DFT results

With HSEsol, we obtain for Mg8Hg3ZnSe12 [P1] an E_f of -1.1 eV/atom. With r2SCAN meta-GGA, we obtain for NbAs [#109] an E_f of -0.8 eV/atom. Calculations on CoCu2O3 [#59] with r2SCAN meta-GGA yield an E_f of -0.8 eV/atom. Calculations on GaHgSbTe [#31] with r2SCAN meta-GGA yield an E_f of -0.2 eV/atom. With r2SCAN meta-GGA, we obtain for PtK2As2 [#63] an E_f of -0.6 eV/atom. With r2SCAN meta-GGA, we obtain for Rh4Ru [#87] an E_f of 0.0 eV/atom. With r2SCAN meta-GGA, we obtain for Ba24Sr11VO36 [P1] an E_f of -2.8 eV/atom. With r2SCAN meta-GGA, we obtain for TiN an E_f of -1.9 eV/atom. When it is measured, the formation enthalpy is -80 kcal/mol, or -1.73 eV/atom (298 K). With r2SCAN meta-GGA, we obtain for Sr2Sc2O5 [C2/m] an E_f of -3.4 eV/atom. Calculations on Li2Se2 [#2] with HSE06 hybrid DFT yield an E_f of -1.0 eV/atom. With r2SCAN+rVV10, we obtain for Al2GeTe [R-3m] an E_f of -0.2 eV/atom. Calculations on YIn(PO4)2 [I-4m2] with HSE06 hybrid DFT yield an E_f of -2.6 eV/atom. Calculations on Sr2Ta5O9 [P4/mmm] with r2SCAN+rVV10 yield an E_f of -2.9 eV/atom. With r2SCAN+rVV10, we obtain for SnGa4Sb2Se [#121] an E_f of -0.2 eV/atom. Calculations on HfPdF6 [#148] with r2SCAN+rVV10 yield an E_f of -3.1 eV/atom. With r2SCAN+rVV10, we obtain for CdAg2GeSe4 [#82] an E_f of -0.3 eV/atom.